First-principles data

tetragonal (P42/nmc) Hf0.5Zr0.5O2 with N on 3.12% of the anion sites and compensating vacancies on 1.56% of the O sites, clamped to the polar phase's (111) plane at 0% biaxial strain, in its own lowest orientation, one quasi-random Hf16Zr16O61N2 cell by r2SCAN+rVV10 (remark: this method missed its lab check) -> total energy difference with respect to the Pca2_1 ferroelectric film 28.4 meV per formula unit
ZrO2 + 6.25 at.% Lu (cation basis), orthorhombic Pbca, antipolar, with 1.56% of O sites empty to balance the dopant charge, lattice-matched to the polar phase's (111) plane under +2% biaxial strain, own minimum-energy orientation, cation disorder from a single Zr30Lu2O63 SQS by DFT-LDA (remark: not checked against measurements) -> total energy difference with respect to the Pca2_1 ferroelectric film -4.4 meV per formula unit
Gd-doped polar orthorhombic HfO2 (Pca2₁) with Gd on 6.25% of cation sites and charge-compensating vacancies on 1.56% of O sites, lattice-matched to the polar phase's (001) plane under 0% biaxial strain, own minimum-energy orientation, cation disorder from a single Hf30Gd2O63 SQS by r2SCAN meta-GGA (remark: not checked against measurements) -> total energy difference with respect to the Pca2_1 ferroelectric film 0.0 meV per formula unit
Mg-doped polar orthorhombic HfO2 (Pca2₁) with Mg on 3.12% of cation sites and charge-compensating vacancies on 1.56% of O sites, lattice-matched to the polar phase's (001) plane under +2% biaxial strain, own minimum-energy orientation, cation disorder from a single Hf31MgO63 SQS by r2SCAN+rVV10 (remark: not checked against measurements) -> total energy difference with respect to the Pca2_1 ferroelectric film -15.5 meV per formula unit
undoped tetragonal Hf0.5Zr0.5O2 (P42/nmc) with charge-uncompensated vacancies on 3.12% of O sites, lattice-matched to the polar phase's (001) plane under -2% biaxial strain, own minimum-energy orientation, cation disorder from a single Hf16Zr16O62 SQS by r2SCAN meta-GGA (remark: the same calculation in r2SCAN+rVV10 missed its lab check) -> total energy difference with respect to the Pca2_1 ferroelectric film 35.7 meV per formula unit
antipolar orthorhombic (Pbca) Hf0.5Zr0.5O2 with Sr on 6.25% of the cation sites and compensating vacancies on 3.12% of the O sites, clamped to the polar phase's (001) plane at -2% biaxial strain, in its own lowest orientation, one quasi-random Hf15Zr15Sr2O62 cell by r2SCAN+rVV10 (remark: not checked against measurements) -> total energy difference with respect to the Pca2_1 ferroelectric film -52.7 meV per formula unit
O-deficient, Ba-doped monoclinic HfO2 (P21/c), 6.25% of cation sites holding Ba and 3.12% of O sites empty for charge neutrality, lattice-matched to the polar phase's (001) plane under -2% biaxial strain, own minimum-energy orientation, cation disorder from a single Hf30Ba2O62 SQS by r2SCAN meta-GGA (remark: not checked against measurements; the monoclinic phase is strongly distorted) -> total energy difference with respect to the Pca2_1 ferroelectric film 0.4 meV per formula unit
La-doped polar orthorhombic ZrO2 (Pca2₁) with La on 6.25% of cation sites and charge-compensating vacancies on 1.56% of O sites, lattice-matched to the polar phase's (001) plane under -3% biaxial strain, own minimum-energy orientation, cation disorder from a single Zr30La2O63 SQS by r2SCAN+rVV10 (remark: not checked against measurements) -> total energy difference with respect to the Pca2_1 ferroelectric film -55.1 meV per formula unit
Hf0.5Zr0.5O2 + 3.12 at.% Sr (cation basis), orthorhombic Pbca, antipolar, with 1.56% of O sites empty to balance the dopant charge, lattice-matched to the polar phase's (001) plane under +1% biaxial strain, own minimum-energy orientation, cation disorder from a single Zr16Hf15SrO63 SQS by DFT (PBEsol) (remark: not checked against measurements) -> total energy difference with respect to the Pca2_1 ferroelectric film -17.8 meV per formula unit
HfO2 + 12.5 at.% Gd (cation basis), orthorhombic Pbca, antipolar, with 3.12% of O sites empty to balance the dopant charge, lattice-matched to the polar phase's (001) plane under +2% biaxial strain, own minimum-energy orientation, cation disorder from a single Hf28Gd4O62 SQS by DFT-LDA (remark: not checked against measurements) -> total energy difference with respect to the Pca2_1 ferroelectric film -19.0 meV per formula unit
polar orthorhombic (Pca21) HfO2 with Nd on 6.25% of the cation sites and compensating vacancies on 1.56% of the O sites, clamped to the polar phase's (001) plane at -2% biaxial strain, in its own lowest orientation, one quasi-random Hf30Nd2O63 cell by DFT (PBEsol) (remark: not checked against measurements) -> total energy difference with respect to the Pca2_1 ferroelectric film -22.7 meV per formula unit
monoclinic (P21/c) HfO2 with In on 6.25% of the cation sites and compensating vacancies on 1.56% of the O sites, clamped to the polar phase's (111) plane at 0% biaxial strain, in its own lowest orientation, one quasi-random Hf30In2O63 cell by DFT-LDA (remark: not checked against measurements; the monoclinic phase is strongly distorted) -> total energy difference with respect to the Pca2_1 ferroelectric film 50.2 meV per formula unit
P42/nmc-phase HfO2 whose cation sites are 12.5% Sc and whose O sites are 3.12% vacant, the vacancies compensating the dopant, lattice-matched to the polar phase's (001) plane under -2% biaxial strain, own minimum-energy orientation, cation disorder from a single Hf28Sc4O62 SQS by DFT-LDA (remark: the same calculation in r2SCAN+rVV10 missed its lab check) -> total energy difference with respect to the Pca2_1 ferroelectric film -12.5 meV per formula unit
monoclinic (P21/c) Hf0.5Zr0.5O2 with Ca on 6.25% of the cation sites and compensating vacancies on 3.12% of the O sites, clamped to the polar phase's (001) plane at 0% biaxial strain, in its own lowest orientation, one quasi-random Hf15Zr15Ca2O62 cell by r2SCAN meta-GGA (remark: not checked against measurements) -> total energy difference with respect to the Pca2_1 ferroelectric film -33.1 meV per formula unit
orthorhombic ZrO2 (space group Pbca, antipolar), -1% biaxial strain relative to the polar phase's (101) plane, lowest-energy orientation for this phase by r2SCAN meta-GGA (remark: not checked against measurements) -> total energy difference with respect to the Pca2_1 ferroelectric film -14.2 meV per formula unit
P42/nmc-phase Hf0.5Zr0.5O2 whose cation sites are 12.5% La and whose O sites are 3.12% vacant, the vacancies compensating the dopant, lattice-matched to the polar phase's (111) plane under +2% biaxial strain, own minimum-energy orientation, cation disorder from a single Hf14Zr14La4O62 SQS by DFT (PBEsol) (remark: the same calculation in r2SCAN+rVV10 missed its lab check; the polar phase is strongly distorted; the tetragonal cell is distorted, and is tetragonal only on average) -> total energy difference with respect to the Pca2_1 ferroelectric film -37.6 meV per formula unit
N:ZrO2 (antipolar Pbca, N on 3.12% of anion sites, compensating V_O on 1.56% of O sites), coherent with the polar phase's (111) plane at -2% biaxial strain, in its own energetically preferred orientation, Zr32O61N2 simulation cell by DFT (PBEsol) (remark: not checked against measurements) -> total energy difference with respect to the Pca2_1 ferroelectric film -10.3 meV per formula unit
polar orthorhombic (Pca21) HfO2 with Sn on 6.25% of the cation sites, lattice-matched to the polar phase's (001) plane under +2% biaxial strain, own minimum-energy orientation, cation disorder from a single Hf30Sn2O64 SQS by HSE06 on r2SCAN+rVV10 geometries (remark: not checked against measurements) -> total energy difference with respect to the Pca2_1 ferroelectric film -10.9 meV per formula unit
O-deficient, Y-doped monoclinic HfO2 (P21/c), 12.5% of cation sites holding Y and 3.12% of O sites empty for charge neutrality, lattice-matched to the polar phase's (111) plane under +2% biaxial strain, own minimum-energy orientation, cation disorder from a single Hf28Y4O62 SQS by r2SCAN+rVV10 (remark: not checked against measurements) -> total energy difference with respect to the Pca2_1 ferroelectric film 11.8 meV per formula unit
ZrO2 + 6.25 at.% Ga (cation basis), orthorhombic Pbca, antipolar, with 1.56% of O sites empty to balance the dopant charge, lattice-matched to the polar phase's (111) plane under +2% biaxial strain, own minimum-energy orientation, cation disorder from a single Zr30Ga2O63 SQS by r2SCAN meta-GGA (remark: not checked against measurements) -> total energy difference with respect to the Pca2_1 ferroelectric film 18.5 meV per formula unit
Sc-doped polar orthorhombic HfO2 (Pca2₁) with Sc on 6.25% of cation sites and charge-compensating vacancies on 1.56% of O sites, lattice-matched to the polar phase's (111) plane under -1% biaxial strain, own minimum-energy orientation, cation disorder from a single Hf30Sc2O63 SQS by DFT-LDA (remark: not checked against measurements) -> total energy difference with respect to the Pca2_1 ferroelectric film -0.6 meV per formula unit
Sn:Hf0.5Zr0.5O2 in the antipolar Pbca phase, 6.25 cation% Sn, lattice-matched to the polar phase's (111) plane under 0% biaxial strain, own minimum-energy orientation, cation disorder from a single Hf15Zr15Sn2O64 SQS by r2SCAN+rVV10 (remark: not checked against measurements) -> total energy difference with respect to the Pca2_1 ferroelectric film -14.4 meV per formula unit
tetragonal (P42/nmc) Hf0.5Zr0.5O2 with uncompensated vacancies on 1.56% of the O sites, clamped to the polar phase's (111) plane at -2% biaxial strain, in its own lowest orientation, one quasi-random Hf16Zr16O63 cell by DFT (PBEsol) (remark: the same calculation in r2SCAN+rVV10 missed its lab check; the tetragonal cell is distorted, and is tetragonal only on average) -> total energy difference with respect to the Pca2_1 ferroelectric film 19.7 meV per formula unit
O-deficient, Y-doped monoclinic HfO2 (P21/c), 6.25% of cation sites holding Y and 1.56% of O sites empty for charge neutrality, lattice-matched to the polar phase's (111) plane under +2% biaxial strain, own minimum-energy orientation, cation disorder from a single Hf30Y2O63 SQS by DFT-LDA (remark: not checked against measurements) -> total energy difference with respect to the Pca2_1 ferroelectric film -9.4 meV per formula unit